Simulation summary

* low-density a-InGaZnO4 model with ρ = 5.53 g·cm⁻³, H atom (neighbours Ga at 1.63 Å (which has 4 O), In at 2.15 Å (5 O); nearest O at 2.49 and 2.53 Å) at an O vacancy holding two H (charge 0; as two H on metals; the missing O was bonded to 2 In, 1 Ga and 1 Zn; nearest metals Ga at 1.7 Å, Zn at 2.1 Å, In at 2.5 Å, In at 2.8 Å and Ga at 2.9 Å): r2SCAN meta-GGA (remark: such values missed their lab check, which had only other elements; a learned potential made the glass) quadrupole coupling C_Q of ²H 0.074 MHz, field-gradient asymmetry η 0.10